DFT results

1. NbSiSe (No. 129): r2SCAN meta-GGA density 5.80 g/cm³, energy above competing phases 26 meV/atom, cohesive energy 5.30 eV/atom, states at Fermi level 0.36 per eV per atom
2. Fe2PrBaO6 (No. 139): r2SCAN meta-GGA density 6.74 g/cm³, energy above competing phases 45 meV/atom, states at Fermi level 0.09 per eV per atom
3. Mg(OH)2·H2O (No. 5): r2SCAN+D3 density 2.05 g/cm³, energy above competing phases 41 meV/atom
4. HfFe2N2 (No. 164): r2SCAN meta-GGA density 9.31 g/cm³, cohesive energy 5.77 eV/atom, states at Fermi level 0.272 per eV per atom
5. Ni4RhH4 (I4/m): r2SCAN meta-GGA density 8.78 g/cm³, energy above competing phases 49 meV/atom, cohesive energy 3.68 eV/atom, states at Fermi level 0.79 per eV per atom
6. CuLi2K3S3 (No. 59): r2SCAN meta-GGA density 2.56 g/cm³, energy above competing phases 36 meV/atom, cohesive energy 3.26 eV/atom
7. ThMgSe3 (No. 62): r2SCAN+rVV10 density 6.75 g/cm³, energy above competing phases 25 meV/atom, cohesive energy 5.05 eV/atom
8. PdCl2 (No. 15): optB86b-vdW density 4.22 g/cm³ [observed: PdCl2 (orthorhombic, Pnnm): density = 4 g/cm³ (291 K)]
9. LiOs7Pd2 (P-6m2): DFT (PBE) density 17.93 g/cm³, energy above competing phases 66 meV/atom, cohesive energy 6.82 eV/atom, states at Fermi level 0.63 per eV per atom
10. B2H5Cl (No. 4): r2SCAN+D4 density 1.01 g/cm³
11. In4TbTe5 (No. 156): r2SCAN+rVV10 density 6.24 g/cm³, states at Fermi level 0.656 per eV per atom
12. NiTmCaGe3 (No. 191), spin-restricted: r2SCAN meta-GGA density 6.76 g/cm³, states at Fermi level 0.40 per eV per atom
13. NbTa2B3S2 (No. 156): r2SCAN+rVV10 density 8.44 g/cm³, cohesive energy 7.01 eV/atom, states at Fermi level 0.16 per eV per atom
14. Ta2Hf3Mn2O13 (No. 12): DFT (PBE) density 7.24 g/cm³, energy above competing phases 75 meV/atom, cohesive energy 6.96 eV/atom
15. CuAgRbS2 (No. 119): r2SCAN meta-GGA density 4.77 g/cm³, energy above competing phases 104 meV/atom, cohesive energy 3.22 eV/atom, states at Fermi level 0.69 per eV per atom
16. FeRu2Si2 (C2/m): DFT (PBE) density 8.44 g/cm³, energy above competing phases 37 meV/atom, cohesive energy 5.98 eV/atom, states at Fermi level 0.27 per eV per atom